DFT results

Task: estimate the DFT-r2SCAN result for Ru$_{19}$La$_5$P$_{12}$ [No. 189].
Answer: 5d orbital population per La atom (occupied states) 2.2, centroid of the occupied La 5d PDOS (E$_F$ = 0) -2.87 eV, 4f orbital population per La atom (occupied states) 0.2, centroid of the occupied La 4f PDOS (E$_F$ = 0) -1.84 eV, 4d orbital population per Ru atom (occupied states) 7.4 and centroid of the occupied Ru 4d PDOS (E$_F$ = 0) -2.51 eV